At the DFT-r2SCAN level, BaCaAl<sub>4</sub>O<sub>8</sub> (Imm2) shows a per-axis rms displacement of Ba atoms from equilibrium at 298 K of 0.092 Å, a per-axis rms displacement of Ca atoms from equilibrium at 298 K of 0.084 Å, a per-axis rms displacement of Al atoms from equilibrium at 298 K of 0.068 Å and a per-axis rms displacement of O atoms from equilibrium at 298 K of 0.088 Å.

According to DFT-r2SCAN, TaMnCoAl (F-43m) has a per-axis rms displacement of Ta atoms from equilibrium at 298 K of 0.049 Å, a per-axis rms displacement of Mn atoms from equilibrium at 298 K of 0.052 Å, a per-axis rms displacement of Co atoms from equilibrium at 298 K of 0.055 Å and a per-axis rms displacement of Al atoms from equilibrium at 298 K of 0.061 Å.

According to r²SCAN+rVV10, KPb<sub>2</sub>Br<sub>5</sub> (I4/mcm) has a per-axis rms displacement of K atoms from equilibrium at 298 K of 0.187 Å, a per-axis rms displacement of Pb atoms from equilibrium at 298 K of 0.152 Å and a per-axis rms displacement of Br atoms from equilibrium at 298 K of 0.150 Å.

At the DFT-r2SCAN level, LiCaGaF<sub>6</sub> (P-31c) shows a per-axis rms displacement of Li atoms from equilibrium at 298 K of 0.122 Å, a per-axis rms displacement of Ca atoms from equilibrium at 298 K of 0.090 Å, a per-axis rms displacement of Ga atoms from equilibrium at 298 K of 0.083 Å and a per-axis rms displacement of F atoms from equilibrium at 298 K of 0.112 Å.

At the r²SCAN+rVV10 level, SrCaMgSbAs (Cmc2<sub>1</sub>) shows a per-axis rms displacement of Sr atoms from equilibrium at 298 K of 0.110 Å, a per-axis rms displacement of Ca atoms from equilibrium at 298 K of 0.102 Å, a per-axis rms displacement of Mg atoms from equilibrium at 298 K of 0.106 Å, a per-axis rms displacement of Sb atoms from equilibrium at 298 K of 0.098 Å and a per-axis rms displacement of As atoms from equilibrium at 298 K of 0.091 Å.

According to DFT-r2SCAN, Ti5Ge3 (P63/mcm) has a per-axis rms displacement of Ti atoms from equilibrium at 298 K of 0.068 Å and a per-axis rms displacement of Ge atoms from equilibrium at 298 K of 0.066 Å.

According to r²SCAN+U, Na2CoCl4 (Pnma) has a per-axis rms displacement of Na atoms from equilibrium at 298 K of 0.175 Å, a per-axis rms displacement of Co atoms from equilibrium at 298 K of 0.149 Å and a per-axis rms displacement of Cl atoms from equilibrium at 298 K of 0.165 Å.

At the DFT-r2SCAN level, Pr<sub>3</sub>WO<sub>6</sub>(BO<sub>3</sub>) (P6<sub>3</sub>) shows a per-axis rms displacement of Pr atoms from equilibrium at 298 K of 0.068 Å, a per-axis rms displacement of W atoms from equilibrium at 298 K of 0.060 Å, a per-axis rms displacement of B atoms from equilibrium at 298 K of 0.074 Å and a per-axis rms displacement of O atoms from equilibrium at 298 K of 0.089 Å.

At the r²SCAN+U+rVV10 level, Mn<sub>5</sub>SnO<sub>12</sub> (C2/m) shows a per-axis rms displacement of Mn atoms from equilibrium at 298 K of 0.067 Å, a per-axis rms displacement of Sn atoms from equilibrium at 298 K of 0.094 Å and a per-axis rms displacement of O atoms from equilibrium at 298 K of 0.078 Å.

According to r²SCAN+rVV10, Tl2CaO2 (R-3m) has a per-axis rms displacement of Tl atoms from equilibrium at 298 K of 0.109 Å, a per-axis rms displacement of Ca atoms from equilibrium at 298 K of 0.086 Å and a per-axis rms displacement of O atoms from equilibrium at 298 K of 0.098 Å.

At the DFT-r2SCAN level, beta-Na<sub>2</sub>S<sub>2</sub> (P6<sub>3</sub>/mmc) shows a per-axis rms displacement of Na atoms from equilibrium at 298 K of 0.143 Å and a per-axis rms displacement of S atoms from equilibrium at 298 K of 0.126 Å.

At the DFT-r2SCAN level, Nb<sub>4</sub>CoNi (I422) shows a per-axis rms displacement of Nb atoms from equilibrium at 298 K of 0.072 Å, a per-axis rms displacement of Co atoms from equilibrium at 298 K of 0.070 Å and a per-axis rms displacement of Ni atoms from equilibrium at 298 K of 0.068 Å.